Q: What does hybrid DFT (HSE06) give for tetragonal Cu₃GeTe₄ (I4̄2m)?
A: The DOS within ~0.2 eV of EF is 0.413 states/eV per atom.

Q: What does SevenNet-0+D3(BJ) (machine-learned potential) give for In2ScAlO6 (C2/m)?
A: The isotropic shear modulus μ (Hill approximation) is 79.93 GPa, the E_Hill is 207.9 GPa, the Hill-averaged Poisson ratio is 0.300, the aggregate compressional wave velocity VP is 6.893 km/s, the transverse sound velocity vt of the polycrystalline aggregate is 3.683 km/s and the ΘD (elastic) is 547.4 K.

Q: What does MACE-MPA-0 (machine-learned potential) give for orthorhombic TaCo₃Si₅ (Imm2) (remark: without LO-TO splitting)?
A: The highest-frequency Γ mode without LO–TO splitting is 343 cm-1.

Q: What does DFT (PBEsol) give for tetragonal CoIn₆ (P4/mmm) (+1% uniaxial strain along [100])?
A: The DOS within ~0.2 eV of EF is 0.621 states/eV per atom, the energy difference ΔE with respect to the unstrained lattice is 0.652 meV per atom and the uniaxial stress σ (positive in tension) is 0.747 GPa.